Simulation summary

According to DFT (r2SCAN), Cu$_3$Zn$_2$O$_5$ in C2, no. 5 has a maximum local magnetic moment of 0.59 μ_B, a μ_0M_s of 0.00 T and a min(E$_{non}$-FM) − E$_{FM}$ of -49 meV per magnetic atom.

At the r²SCAN+rVV10 level, IrTa$_2$O$_7$ in P4/mbm, no. 127 shows a maximum local magnetic moment of 0.20 μ_B, a μ_0M_s of 0.04 T, a Fermi-level spin polarization magnitude of 38 % and a min(E$_{non}$-FM) − E$_{FM}$ of 16 meV per magnetic atom.

At the r²SCAN+rVV10 level, CuAlSnF$_7$ in P1, no. 1 (remark: the magnetic order is undecided) shows a maximum local magnetic moment of 0.75 μ_B, a μ_0M_s of 0.01 T, a Fermi-level spin polarization magnitude of 43 % and a min(E$_{non}$-FM) − E$_{FM}$ of 2 meV per magnetic atom.

According to DFT (r2SCAN), HfFe$_2$Pd$_5$ in I4/mmm, no. 139 has a maximum local magnetic moment of 3.36 μ_B, a μ_0M_s of 0.72 T, a Fermi-level spin polarization magnitude of 36 % and a min(E$_{non}$-FM) − E$_{FM}$ of 10 meV per magnetic atom.

According to DFT (r2SCAN), Mn$_4$BeGaB$_4$ in Pmmm, no. 47 has a maximum local magnetic moment of 2.59 μ_B, a μ_0M_s of 0.00 T, a Fermi-level spin polarization magnitude of 0.00 % and a min(E$_{non}$-FM) − E$_{FM}$ of -71.4 meV per magnetic atom.

At the DFT (r2SCAN) level, V$_2$AgAl in P4/nmm, no. 129 shows a maximum local magnetic moment of 1.93 μ_B, a μ_0M_s of 0.00 T, a Fermi-level spin polarization magnitude of 0.00 % and a min(E$_{non}$-FM) − E$_{FM}$ of -251 meV per magnetic atom.

At the DFT (r2SCAN) level, ordered VFe$_2$Sn$_{0.5}$Ge$_{0.5}$ in P4/mmm, no. 123 shows a maximum local magnetic moment of 2.03 μ_B, a μ_0M_s of 0.00 T and a Fermi-level spin polarization magnitude of 0.00 %.

At the DFT (r2SCAN) level, Ba$_3$Mo$_2$As$_4$ in C2/c, no. 15 shows a maximum local magnetic moment of 1.09 μ_B, a μ_0M_s of 0.00 T and a min(E$_{non}$-FM) − E$_{FM}$ of -59 meV per magnetic atom.

According to DFT (r2SCAN), CaLaFe$_3$O$_7$ in P2$_1$, no. 4 has a maximum local magnetic moment of 3.54 μ_B, a μ_0M_s of 0.00 T and a min(E$_{non}$-FM) − E$_{FM}$ of -238.5 meV per magnetic atom.

At the DFT (PBEsol) level, monoclinic Co$_3$Se$_4$ (remark: the magnetic order is undecided) shows a maximum local magnetic moment of 0.21 μ_B, a μ_0M_s of 0.04 T, a Fermi-level spin polarization magnitude of 20 % and a min(E$_{non}$-FM) − E$_{FM}$ of 0.0 meV per magnetic atom.

According to r²SCAN+rVV10, IrWSe$_5$ in P1, no. 1 (remark: the magnetic order is undecided) has a maximum local magnetic moment of 0.09 μ_B, a μ_0M_s of 0.01 T and a Fermi-level spin polarization magnitude of 69 %.

At the DFT (r2SCAN) level, Sc$_2$W in Fd-3m, no. 227 (remark: the magnetic order is undecided) shows a maximum local magnetic moment of 0.23 μ_B, a μ_0M_s of 0.00 T, a Fermi-level spin polarization magnitude of 0.00 % and a min(E$_{non}$-FM) − E$_{FM}$ of -2 meV per magnetic atom.

At the DFT (r2SCAN) level, Na$_3$Mn$_2$P$_3$ in P2$_1$, no. 4 shows a maximum local magnetic moment of 3.76 μ_B and a μ_0M_s of 0.00 T.

According to DFT (r2SCAN), Fe6CoRh5 in Immm has a maximum local magnetic moment of 3.38 μ_B, a μ_0M_s of 1.99 T, a Fermi-level spin polarization magnitude of 77 % and a min(E$_{non}$-FM) − E$_{FM}$ of 93 meV per magnetic atom.

At the DFT (r2SCAN) level, Li$_4$V$_3$Mo$_5$N$_{12}$ in P321, no. 150 (remark: the magnetic order is undecided) shows a maximum local magnetic moment of 0.72 μ_B, a μ_0M_s of 0.07 T, a Fermi-level spin polarization magnitude of 67 % and a min(E$_{non}$-FM) − E$_{FM}$ of 4 meV per magnetic atom.

At the DFT (r2SCAN) level, Ta$_2$MoN$_5$ in P321, no. 150 (remark: the magnetic order is undecided) shows a maximum local magnetic moment of 0.12 μ_B, a μ_0M_s of 0.05 T and a Fermi-level spin polarization magnitude of 1 %.

According to r²SCAN+U, tetragonal CuFe$_2$O$_4$ has a maximum local magnetic moment of 3.97 μ_B, a Fermi-level spin polarization magnitude of 100 % and a min(E$_{non}$-FM) − E$_{FM}$ of -69 meV per magnetic atom.

According to DFT (r2SCAN), La$_3$O$_4$ in P-3m1, no. 164 (remark: the magnetic order is undecided) has a maximum local magnetic moment of 0.06 μ_B, a μ_0M_s of 0.09 T and a Fermi-level spin polarization magnitude of 85 %.

According to r²SCAN+rVV10, MnNb3Se8 in P-3m1 (remark: the magnetic order is undecided) has a maximum local magnetic moment of 3.76 μ_B, a μ_0M_s of 0.00 T, a Fermi-level spin polarization magnitude of 0.00 % and a min(E$_{non}$-FM) − E$_{FM}$ of -2.3 meV per magnetic atom.

At the DFT (r2SCAN) level, CsTi$_3$Bi$_3$ in Immm, no. 71 (remark: the magnetic order is undecided) shows a maximum local magnetic moment of 1.25 μ_B, a μ_0M_s of 0.18 T, a Fermi-level spin polarization magnitude of 100 % and a min(E$_{non}$-FM) − E$_{FM}$ of 0.0 meV per magnetic atom.

According to r²SCAN+U, BaCuO$_2$ in P4$_2$/mmc, no. 131 has a maximum local magnetic moment of 0.51 μ_B, a μ_0M_s of 0.00 T and a min(E$_{non}$-FM) − E$_{FM}$ of -100 meV per magnetic atom.

According to DFT (r2SCAN), Ti$_3$H$_2$Se$_3$ in P-62m, no. 189 has a maximum local magnetic moment of 0.38 μ_B, a μ_0M_s of 0.17 T, a Fermi-level spin polarization magnitude of 34 % and a min(E$_{non}$-FM) − E$_{FM}$ of 5 meV per magnetic atom.

At the DFT (r2SCAN) level, V2NiH6 in Cm shows a maximum local magnetic moment of 1.35 μ_B, a μ_0M_s of 0.00 T and a Fermi-level spin polarization magnitude of 0.00 %.

According to hybrid DFT (HSE06), NiTeO$_4$ in P2$_1$/c, no. 14 has a maximum local magnetic moment of 1.72 μ_B, a μ_0M_s of 0.00 T and a min(E$_{non}$-FM) − E$_{FM}$ of -13 meV per magnetic atom.